First-principles data

- Cu substituting for Rh at the Σ3 (111)[1-10] symmetric tilt grain boundary in RhAl with the CsCl structure, 1 solute atom per 0.61 nm²: DFT (PBEsol) (remark: not checked against measurements; the solute relaxes over 1 Å off that site) lowest segregation energy, referenced to a substitutional site in bulk RhAl (negative values favour segregation) -0.59 eV